Calculations on TlGeSbO6 (P312) with r2SCAN yield a splitting between the top two valence bands at the VBM of 0.46 eV, a smallest energy separation to the next band among states near the valence band maximum of 0.10 eV, a magnitude of the exchange splitting of the conduction band edge of 0.00 eV and an absolute VBM offset between spin channels of 0.00 eV. Calculations on CsMnAs (P4/nmm) with r2SCAN+rVV10 yield a splitting between the top two valence bands at the VBM of 0.00 eV, a smallest splitting between the lowest and next conduction bands near the conduction band minimum of 0.00 eV and a smallest energy separation to the next band among states near the valence band maximum of 0.00 eV. Calculations on Y2MoO6 (I4_1/acd) with a calculation of effective masses (r2SCAN on HSE06's structure, without spin-orbit coupling) yield a splitting between the top two valence bands at the VBM of 0.00 eV, a smallest splitting between the lowest and next conduction bands near the conduction band minimum of 0.00 eV, a smallest energy separation to the next band among states near the valence band maximum of 0.00 eV, a magnitude of the exchange splitting of the conduction band edge of 0.00 eV and an absolute VBM offset between spin channels of 0.00 eV. Calculations on MgZnO2 (I41/amd) with PBE yield a splitting between the top two valence bands at the VBM of 0.02 eV.